Cd5S3Se2 (space group I-4m2), uniaxial strain ∥ [001]: -1%
functional: DFT-PBEsol
lowest zone-center optical phonon frequency (negative if imaginary): 35.58 cm-1

C15 Co2Ta
functional: EAM (force field)
lowest zone-center optical phonon frequency (negative if imaginary): 62.95 cm-1

LiNbO2 (space group P63/mmc), +2% biaxial strain in the (10-10) plane
functional: SOGGA
lowest zone-center optical phonon frequency (negative if imaginary): 60.60 cm-1
direction-averaged optical dielectric constant: 8.520
mean long-wavelength refractive index: 2.919

Sb2S2Se (space group R-3m), at 4.5 GPa
functional: CHGNet 0.3.0+D3(BJ) (machine-learned potential)
remark: doubtful: it relaxed to a cell whose proportions differ from the given one's by over 8%
lowest zone-center optical phonon frequency (negative if imaginary): 55.72 cm-1

AuNa3Se2 (space group R-3c), same cell size and shape as Na3AuS2
functional: DFT-PBEsol
lowest zone-center optical phonon frequency (negative if imaginary): 48.58 cm-1
direction-averaged optical dielectric constant: 5.310
mean long-wavelength refractive index: 2.304
double refraction (n_e − n_o): 0.624

Ti2LaKO6 (space group C2/m)
functional: MACE-MPA-0 (machine-learned potential)
lowest zone-center optical phonon frequency (negative if imaginary): 15.87 cm-1

Li2PdO3 (space group C2/m)
functional: DFT-PBEsol
lowest zone-center optical phonon frequency (negative if imaginary): 180.2 cm-1
direction-averaged optical dielectric constant: 6.569
mean long-wavelength refractive index: 2.563

CuLiSc4 (space group Cmmm)
functional: DFT-HSE06
lowest zone-center optical phonon frequency (negative if imaginary): 105.9 cm-1

BaGeS2 (space group Pm)
functional: DFT-r2SCAN
lowest zone-center optical phonon frequency (negative if imaginary): 86.35 cm-1
orientation-averaged phonon thermal conductivity at 300 K: 2.017 W m⁻¹ K⁻¹
isotopically pure lattice thermal conductivity κ_pure at 300 K, averaged over x, y and z: 2.034 W m⁻¹ K⁻¹

Sc3LaS4 (space group Pm-3m), +1.5% biaxial strain parallel to (001), zero out-of-plane strain
functional: HSE12
lowest zone-center optical phonon frequency (negative if imaginary): 89.76 cm-1

Ge2Sn3 (space group R3m), +4.5% equibiaxial strain in (0001)
functional: GFN1-xTB (tight binding)
lowest zone-center optical phonon frequency (negative if imaginary): 21.27 cm-1

RhTiGe (space group P63/mmc)
functional: DFT-PBEsol
lowest zone-center optical phonon frequency (negative if imaginary): 102.6 cm-1
phonon-limited basal-plane resistivity at 300 K: 38.88 μΩ·cm
phonon-limited electrical resistivity ρ_c at 300 K: 10.79 μΩ·cm
electron-phonon coupling constant λ: 0.534
mean free path of electrons at 300 K: 4.368 nm